Simulation summary

With r²SCAN, we obtain for an O atom (bonded to 3 In; 3.33 Å from the defect) at interstitial H (charge +1; as a hydroxyl; nearest metals Ga at 2.3 Å, Ga at 2.3 Å, Zn at 2.5 Å, In at 2.9 Å and In at 3.0 Å) in low-density a-InGaZnO₄ (ρ = 5.53 g/cm³) (remark: such values missed their lab check; a learned potential made the glass; includes a lasting rearrangement of the glass) a quadrupole coupling C_Q of ¹⁷O of 4.30 MHz and a field-gradient asymmetry η of 0.39.